Calculated properties

The (100) surface of SrBi4Nb2O11Te (space group Pmc21) was studied in DFT-r2SCAN, where its surface energy per unit area equals 0.4 J m⁻².
NiPdO3 (space group P21/c) was studied in r²SCAN+U, where its cell volume per atom equals 10 A^3/atom.
Within DFT-r2SCAN, Cu15Si4 (space group I-43d) is found to have a bulk modulus K of 164 GPa.
The (001) surface of BaPtO3 (space group Pnma) was studied in DFT-r2SCAN, where its surface energy per unit area equals 0.6 J m⁻².
Within DFT-HSE06, beryllium silicate (Be2SiO4) (space group I-42d) (temperature: 300) is found to have a lattice thermal cond. κ_latt ∥ c (T = 300 K, HSE06, Boltzmann eq.) of 83.60 W m-1 K-1.
Sc17Ti18N36 (space group C2/m) was studied in DFT-r2SCAN, where its intermediate-to-maximum principal plasma frequency ratio equals 0.97, its fraction of incident solar radiation absorbed by a flat surface equals 50 %, its luminous transmittance in daylight (10 nm film) equals 67 %, its localized surface plasmon resonance quality factor −ε1/ε2 at 633 nm equals 0.00, its reflectance at 633 nm equals 12 % and its reflectance difference between polarizations at 633 nm equals 6 points.
The (001) surface of Ag2CdSiS4 (space group I-42m) was studied in DFT-r2SCAN, where its surface energy per unit area equals 0.3 J m⁻².
Within DFT-r2SCAN, Pb4Sn2SbAsO13 (space group C2) (temperature: 300) is found to have a lattice thermal conductivity along the most conductive direction at 300 K (BTE, r2SCAN) of 1.47 W m-1 K-1, a Tr(κL)/3 of the isotopically pure material at 300 K (BTE, r2SCAN functional) of 1.33 W m-1 K-1, a τ_4ph⁻¹/τ_tot⁻¹ for heat-carrying modes (r2SCAN-BTE, T = 300 K) of 19.8 %, a phonon mean free path at which the normalized cumulative κL reaches 0.5 (BTE with r2SCAN, T = 300 K) of 2.6 nm, a r2SCAN-BTE κl ∥ a at 300 K of 1.35 W m-1 K-1 and a r2SCAN lattice thermal conductivity κL in the b direction at 300 K from the phonon Boltzmann equation of 1.23 W m-1 K-1.
Within DFT-r2SCAN, Cs2LaReN4 (space group Pmn21) is found to have a cell volume per atom of 23 A^3/atom.
Within r²SCAN+rVV10, ScSbTe3 (space group R3m) is found to have a modulus of rigidity of 21 GPa and a Young's modulus E of 53 GPa.
Within DFT-r2SCAN, Ca3N (space group R-3c) (remark: the magnetic order is undecided) is found to have a net magnetization of 0.2 μ_B/atom.
Within DFT-r2SCAN, the (101) surface of Hf3Be2C4 (space group Pnnm) is found to have a surface energy per unit area of 2.3 J m⁻².
Within phonons at Γ and the response to a field (r²SCAN), PbCuScS3 (space group Cmcm) (temperature: 900, bands: hse06, carriers: electrons, doping: 19) is found to have an effective polar phonon energy of 21 meV.
Within r²SCAN+U, Tl2Pb2VO5 (space group P21/m) is found to have a density of 5.91 g/cm3 and an energy relative to competing phases of 79 meV atom⁻¹.
Within DFT-r2SCAN, the (31-1) surface of K2PrSbS4 (space group C2) is found to have a surface energy per unit area of 0.4 J m⁻².
NaP3 (space group C2221) was studied in DFT-r2SCAN, where its net magnetization equals 0.0 μ_B/atom.